First-principles data

LaGe₅ (Immm) was studied in DFT-r2SCAN, where its La a-axis RMS displacement at 298 K equals 0.085 Å, its b-axis RMS displacement of La at 298 K equals 0.083 Å, its root mean square atomic displacement (La, ∥ c, 298 K) equals 0.097 Å, its Ge a-axis RMS displacement at 298 K equals 0.124 Å, its b-axis RMS displacement of Ge at 298 K equals 0.093 Å and its root mean square atomic displacement (Ge, ∥ c, 298 K) equals 0.116 Å.